YPdAs2 (space group C2/m), gold substitutional on palladium (Au_Pd), 1 of 8 replaced; v2-sregTM (remark: doubtful: the cells may differ in a second way, such as a distortion that only some of them made, so their differences needn't come from the stated change); density of states within about 0.4 eV of the Fermi level 0.596 states/eV per atom
BaCaTe4 (space group P4/nbm), (100) slab, 6.9 Å thin film; DFT (r2SCAN); ionization energy 5.3 eV
Sr2HfPtO6 (space group C2/m), In substituting for Hf, 1 in 4; SCAN+rVV10 (remark: doubtful); net spin moment of the cell 0.924 μB
NiTa2O6 (space group P4_2/mnm), copper substitutional on nickel (Cu_Ni), 1 of 4 replaced; DFT (r2SCAN); net spin moment of the cell 7 μB; largest spin moment on one atom 1.690 μB
Nb2MoRu (space group Fm-3m), neutral N interstitial, 32-atom cell, from the pure elements; OFR2 (remark: doubtful: it includes the strain energy of another functional's geometry); formation energy -0.7 eV
Sc4ZrPd5 (space group P4/mmm), (110) surface, 4.6 Å film; DFT (PBEsol); density of states within about 0.2 eV of the Fermi level 0.878 states/eV per atom
Hf2FeIn (space group P4/mmm), (110) slab, 4.3 Å thin film; mBEEF; work function 4.1 eV
Ag2Ga3Al6 (space group R-3m), mercury substitutional on gallium (Hg_Ga) (site 1 of 2), 1 of 12 replaced; DFT (r2SCAN); lattice constant a 2.944 Å; lattice constant c 73.20 Å; mean distance from the doped site to its 12 nearest neighbours 2.920 Å; change in volume per atom 1.034 %
YAgS2 (space group P-42_1m); hybrid DFT (HSE06); calculated widest gap near the Fermi level 2.227 eV; calculated gap between filled and empty levels 2.227 eV
Sb2OSSe (space group C2/m), sheet, 2-layer; mBEEF; electron affinity 3.7 eV
SnGe3Se8 (space group C2), neutral germanium vacancy (V_Ge) (site 1 of 2), pure-element reservoirs, 36-atom supercell; hybrid DFT (HSE06); formation energy 2.9 eV
TaNb2WSe8 (space group Pmm2); r²SCAN+D3(BJ); density of states within about 0.4 eV of the Fermi level 0.531 states/eV per atom